Calculated properties

AlCl3/Si(111):F, with each top-layer Si bonded to a single F, coverage 0.87 per nm², intact | r2SCAN+rVV10 (remark: not checked against measurements; an idealized termination) | adsorption energy with respect to 1/2 Al2Cl6(g): 0.13 eV
antipolar orthorhombic (Pbca) ZrO2 doped with 12.5 cat.% Ti, stress-free, one quasi-random Zr28Ti4O64 cell | r2SCAN+rVV10 | CN_eff(Ti): 6.4 | mean bond length around Ti: 2.042 Å | CN_eff(Zr): 6.8 | mean bond length around Zr: 2.144 Å | CN_eff(O): 3.4 | mean bond length around O: 2.126 Å
gas-phase reaction MoCl4(NH2) → MoCl4 + NH2 | a collision-limit estimate on ωB97M-V//PBE0-D3(BJ) (remark: not checked against measurements) | log10 of an upper bound on the high-pressure rate constant in s⁻¹ at 200 °C: -4.1 | log10 of an upper bound on the high-pressure rate constant in s⁻¹ at 300 °C: -0.2 | log10 of an upper bound on the high-pressure rate constant in s⁻¹ at 400 °C: 2.4
B-substituted polar orthorhombic ZrO2 with B on 12.5% of cation sites and 3.12% of the O sites vacant to compensate it, stress-free, one quasi-random Zr28B4O62 cell, lowest unconstrained path found for polarization reversal in 32 formula units | HSE06 on r2SCAN+rVV10 geometries (remark: the polar phase is strongly distorted; the saddle is unconfirmed) | calculated band-gap energy (at the transition state): 5.3 eV
low-density a-InGaZnO4 (ρ = 5.53 g/cm³), O atom (bonded to 1 In and 3 Zn; 3.92 Å from the defect) at an O vacancy (charge +2; the missing O was bonded to 1 Ga and 2 Zn; nearest metals Zn at 2.2 Å, Ga at 2.3 Å, Zn at 2.5 Å, Zn at 3.1 Å and Ga at 3.7 Å) | r2SCAN (remark: such values missed their lab check; a learned potential made the glass) | nuclear quadrupole coupling constant C_Q of ¹⁷O: 1.74 MHz | electric field gradient asymmetry parameter: 0.56
gaseous RhH⁻, doublet, anion of: rhodium monohydride | PBE0-D3(BJ)//ωB97X-D3(BJ) | E_el(quartet) − E_el(doublet): 0.53 eV
amorphous InGaZnO_x (In/Ga/Zn molar ratio 1/3/2), Ga atom (neighbours O at 1.83, 1.84, 1.85 and 1.89 Å; nearest metal Ga at 3.12 Å; 6.7 Å from the defect) at an O vacancy holding one H (charge 0; as H on metal; the missing O was bonded to 1 In, 1 Ga and 2 Zn; nearest metals Ga at 1.6 Å, Zn at 1.9 Å, In at 2.6 Å, Zn at 2.6 Å and Zn at 3.6 Å) | r2SCAN (remark: a learned potential made the glass; it may ionize in a larger cell; this form is never the stable one in HSE06) | atomic s spin population ρ_s in the PAW sphere: 0.003 electrons | atomic p spin population (PAW sphere): 0.002 electrons | d spin density integrated over the atom's PAW sphere: 0.000 electrons
hydrogen-covered silicon (001) 2×1 surface, reaction SnCl4(g) + H* → SnCl3* + HCl(g) (exchange with a surface group; the two bonds swap partners) at a surface Ge atom next to Ge, 2.36 nm² cell | transition-state theory on HSE06-D3(BJ)//r2SCAN+rVV10 (remark: not checked against measurements; other bonds change too) | log₁₀ of the first-order rate constant for reaction from the adsorbed state, in s⁻¹, at 800 °C: 8.1 | log₁₀ of the first-order rate constant for reaction from the adsorbed state, in s⁻¹, at 1000 °C: 8.9
6-cation-layer free-standing (0001) slab of hexagonal wurtzite AlN (P63mc), 2×2 cell, with 3 × (OH⁻ added on the positive face and H⁺ added on the negative face) per 33 Å² cell | HSE06 on r2SCAN+rVV10 geometries (remark: not checked against measurements) | surface energy σ (mean of both faces, relative to the crystal and free H2O at 0 K): 0.0 J m⁻² | E_rel (refs. bulk P63mc WZ and free H2O, 0 K): -7.2 meV per cation
gas-phase reaction CrCl4 → CrCl3 + Cl | CCSD(T)//PBE0-D3(BJ) (remark: a large T1 diagnostic) | bond dissociation enthalpy (BDE) at 298 K: 238.4 kJ mol⁻¹
second intermediate in the aqueous cleavage of the Si-O bond of C6H18O3Si3 (SMILES C[Si]1(C)O[Si](C)(C)[O:2][Si:1](C)(C)O1, between its mapped atoms) by acid hydrolysis with H3O⁺, 3 further explicit waters, etchant at 1 mol/L, associative path; at this point: adduct | ωB97M-V/SMD//B3LYP-D4 | Wiberg index of the scissile Si–O bond to the leaving group: 0.32 | IAO-derived charge of the silicon center: 1.64 e | IAO-derived partial atomic charge on the O being displaced: -0.84 e
Ga(OH)2(H2O)–AsH2 + H2O (aqueous Ga–As cleavage, GaAs cluster model), 1 further explicit water, in pure water, hydrolysis | r2SCAN-D4/SMD//B3LYP-D4 (remark: this method missed its lab check; includes the metal's uptake of water; the metal may hold too few waters) | G_rel of the reactant complex (RC) at 25 °C, with the infinitely separated reactants set to zero: -3.9 kJ mol⁻¹ | Gibbs energy of the first transition state relative to the separated reactants (3 H transfers, 25 °C): 60.1 kJ/mol | Gibbs free energy of the intermediate (bond intact, no new ligand other than water on the metal) relative to the separated reactants at 25 °C: 26.6 kJ mol⁻¹ | Gibbs energy of the second transition state relative to the separated reactants (Ga-O forms and Ga-As breaks, 25 °C): 55.0 kJ/mol | relative free energy of the product complex (PC) at 25 °C, with the sum of the isolated reactants set to zero: 12.4 kJ mol⁻¹
antipolar o-ZrO2 (Pbca) containing 12.5% Al and 6.25% Ge on a cation basis plus compensating V_O on 3.12% of the O sublattice, stress-free, one quasi-random Zr26Al4Ge2O62 cell | r2SCAN+rVV10 (remark: not checked against measurements; the polar phase is strongly distorted) | energy relative to the polar orthorhombic Pca2_1 phase: -11.9 meV per formula unit
a-HfO2 slab with 6.7 surface OH per nm², reaction O-H* + Hf(MeCp)2Me(OMe) → O-Hf(MeCp)2(OMe)* + CH4 (Hf(MeCp)2Me(OMe) = methoxo(methyl)bis(methylcyclopentadienyl)hafnium) at a full inhibitor layer of aniline (bound by aniline + OH* → C6H6N* + H2O; 4.2 per nm²), 1.19 nm² cell, gas at 10 Pa | transition-state theory on rev-vdW-DF2//r2SCAN+rVV10 (remark: not checked against measurements; a surface atom is drawn up, over an unknown barrier; from a constrained structure, not a true saddle; one patch of a glass that a learned potential made; the final products' energy is unknown; with estimated vibrations) | lg(r_net / s⁻¹) per site, competing pathways excluded, T = 150 °C: -38.9 | lg(r_net / s⁻¹) per site, competing pathways excluded, T = 250 °C: -32.4 | lg(r_net / s⁻¹) per site, competing pathways excluded, T = 350 °C: -27.9
electron-attachment-induced fragmentation of vapor-phase AlH(SiH3) into Al(SiH3)⁻ and neutral H | CCSD(T)//ωB97X-D3(BJ) (remark: not checked against measurements) | thermochemical onset at 0 K: 1.43 eV
RuAl (space group Pm-3m), free-standing 0.75 nm thick (100) film, 5 atomic layers, both faces Al-terminated, with 5.6 O atoms/nm² adsorbed in an ordered layer on the top face | RPBE on rescaled r2SCAN geometries (remark: not checked against measurements) | E_ads per O atom (vs. ½ O2, negative = exothermic, ZPE excluded): -2.74 eV